First-principles data

Task: estimate the PET-OMat-S (machine-learned potential) result for Te_Cr× in tetragonal PdCr₂Te₄ [I4₁/amd] (pure-element reservoirs, 28-atom supercell).
Answer: defect formation enthalpy ΔHf 0.98 eV

Task: estimate the DFT-HSE06 result for V_B× in tetragonal Ti₃Co₅B₂ [P4/mbm] (pure-element reservoirs, 40-atom supercell) (remark: doubtful: it includes the strain energy of another functional's geometry).
Answer: defect formation enthalpy ΔHf 1.76 eV

Q: What does MS0 give for L12 TiRh₃?
A: The density of states N(E) averaged over approximately EF ± 0.4 eV is 0.758 states/eV per atom.

Q: What does DFT-PBEsol give for Hᵢ× in cubic BaPdSn [P2₁3] (supercell of 24 atoms)?
A: The density of states N(E) averaged over approximately EF ± 0.4 eV is 0.406 states/eV per atom.

Q: What does M06-SX give for S_O in cubic copper(II) aluminate [Fd3̄m] (1 in every 16 substituted) (remark: doubtful)?
A: The total magnetization of the cell is 2 μ_B and the largest atomic spin magnetic moment is 0.867 μ_B.

Q: What does DFT-r2SCAN give for In_As× in tetragonal In₄AsSb₃ [I4̄2m] (pure-element reservoirs, 32-atom supercell) (remark: doubtful: the k-mesh, or the interpolation on it, may be too coarse)?
A: The defect formation enthalpy ΔHf is 1.41 eV.

Q: What does DFT-PBEsol give for a (001) thin film of Ni₄S (thickness ≈ 10 Å, Mn substituted for the outermost Ni)?
A: The WF is 3.69 eV.

Task: estimate the r2SCAN+D3(BJ) result for O_P in orthorhombic ZnSnPSb [I2₁2₁2₁] (1 in every 8 substituted).
Answer: computed occupied-unoccupied gap 0.000 eV

Q: What does DFT-HSE06 give for the (100) face of tetragonal Sr₂TeH₂ [I4/mmm] (12.3 Å thick film)?
A: The valence band maximum below the vacuum level is 2.67 eV.

Q: What does DFT-PBEsol give for the (100) surface of Ta3NbP4 [Imm2] (4.9 Å film)?
A: The density of states N(E) averaged over approximately EF ± 0.2 eV is 0.870 states/eV per atom.

Q: What does DFT-r2SCAN give for monoclinic Nb₃VO₈ [Pm]?
A: The magnetic moment is 0.25 Bohr magnetons per atom.

Q: What does DFT-PBEsol give for N substituting for C (9-fold site) in TiCrC [P-62m] (1 in 9)?
A: The unit-cell edge length a is 5.838 Å, the c lattice constant is 2.987 Å, the average distance from the impurity site to the 9 nearest atoms is 2.284 Å and the relative change in volume per atom is -0.616 %.